First-principles data

formula	system	theory	remark	total nitrogen spin population [electrons]	total phosphorus spin population [electrons]	total silicon spin population [electrons]
β-Si3N4	phosphorus substitutional on silicon paired with a vacancy on the nitrogen sublattice, +1 charge state, spin-1/2, at the N site with 3 Si neighbors at an average distance of 1.74 Å, near-C1 symmetry	DD-PBE0 on HSE06 geometries	this charge is never the stable one	0.33	0.29	0.38